Calculated properties

formula, system, theory, remark, ¹¹⁵In quadrupolar coupling constant C_Q [MHz]
amorphous InGaZnO4, "In atom (bonded to 6 O; 3.74 Å from the defect) at interstitial H (charge -1; as H on metal; nearest metals Zn at 1.8 Å, In at 1.8 Å, In at 2.6 Å, In at 3.2 Å and Ga at 3.3 Å)", LAK on r2SCAN geometries, "such values missed their lab check, which had only other elements; a learned potential made the glass; usually not the lowest form at this charge; includes a lasting rearrangement of the glass", -215